N_i in wurtzite GaN (net magnetization 1 μB (q = +2), 2 μB (q = +1)) was studied in HISS (remark: from an extrapolated curve; such barriers missed their lab check, and real ones can be far lower), where its classical activation energy for electron capture at charge +2, from the CC diagram equals 0.92 eV. The H_i-Al_Hf complex in baddeleyite-type HfO2 (spin magnetic moments of 1 and 0 μB in charge states -1 and -2, respectively, metastable in charge state -1) was studied in HISS (remark: one charge is never the lowest (negative U); it has rearranged away from the named sites; one vibration describes it poorly; such barriers missed their lab check, and real ones can be far lower), where its classical activation energy for electron capture at charge -1, from the CC diagram equals 0.24 eV and its Eb (Marcus), electron capture, q = -1 equals 0.20 eV. Within r²SCAN, B_i in diamond cubic Si (net magnetization 0 μB (q = +1), 1 μB (q = 0)) (remark: one charge is never the lowest (negative U); from an extrapolated curve; such barriers missed their lab check, and real ones can be far lower) is found to have a classical activation energy for electron capture at charge +1, from the CC diagram of 0.17 eV, an Eb (Marcus), electron capture, q = +1 of 0.11 eV and a Marcus activation energy for hole capture by the defect in charge state 0 of 0.00 eV. Au_i in beta-Si3N4 (P6_3/m) (net magnetization 1 μB (q = 0), 0 μB (q = -1)) was studied in HSE06 (remark: such barriers missed their lab check, and real ones can be far lower), where its classical activation energy for electron capture at charge 0, from the CC diagram equals 0.64 eV, its Eb (Marcus), electron capture, q = 0 equals 0.62 eV, its ΔEb for hole capture, q = -1 (classical, from potential energy curves along the configuration coordinate) equals 2.49 eV and its Marcus activation energy for hole capture by the defect in charge state -1 equals 2.00 eV. The V_O-P_Si complex in alpha-quartz SiO2 (spin magnetic moments of 0 and 1 μB in charge states +3 and +2, respectively, metastable in charge state +2) was studied in HISS (remark: it has rearranged away from the named sites; the pair isn't bound at some charges; an unsure charge correction; the carrier changes its orbital on the way; such barriers missed their lab check, and real ones can be far lower), where its ΔEb for hole capture, q = +2 (classical, from potential energy curves along the configuration coordinate) equals 0.60 eV and its Marcus activation energy for hole capture by the defect in charge state +2 equals 0.23 eV. The H_i-V_O complex in monoclinic Ga2O3 (at the O site with 3 Ga neighbors (average distance 1.91 Å), spin moment 0 μB in the +3 charge state and 1 μB in the +2 charge state, with the +3 charge state in a metastable structure) was studied in HSE06 (remark: it has rearranged away from the named sites; one charge is never the lowest (negative U); the pair isn't bound at some charges; one vibration describes it poorly; the host also self-traps holes; such barriers missed their lab check, and real ones can be far lower), where its ΔEb for hole capture, q = +2 (classical, from potential energy curves along the configuration coordinate) equals 0.08 eV.